Computed values

According to WC, O8 Pd4 Zn1 (R-3m, #166) has a DOS within ~0.4 eV of EF of 0.527 states/eV per atom.

According to r²SCAN+D3(BJ), In1 Sb4 Te7 (P-3m1, #164) (+1.6% (0001) biaxial strain, out-of-plane dimension fixed) has a DOS within ~0.4 eV of EF of 0.244 states/eV per atom, a strain-induced change in total energy of 4.721 meV per atom and a mean in-plane stress σ∥ (positive = tensile) of 1.373 GPa.